DD-RSH-CAM run on rhombohedral moly disulfide, In_Mo defect finished: distance from the In atom to its nearest neighbour, S (charge 0) = 2.56 Å, displacement of the In atom from the lattice site (charge 0) = 0.02 Å, distance from the In atom to its nearest neighbour, S (charge -1) = 2.54 Å, displacement of the In atom from the lattice site (charge -1) = 0.03 Å, distance from the In atom to its nearest neighbour, S (charge -2) = 2.54 Å, displacement of the In atom from the lattice site (charge -2) = 0.02 Å